Calculated properties

With PET-OMat-S (machine-learned potential), we obtain for tetragonal ZrRuPtSi2 (#119) a mean atomic volume of 15.8 A^3/atom. With r²SCAN, we obtain for hexagonal Mo3Ir (#187) a basal-plane resistivity scaling figure of merit (ρ0λ) of 5.902 10⁻¹⁶ Ω m² and a ρλ along the c-axis of 8.978 10⁻¹⁶ Ω m².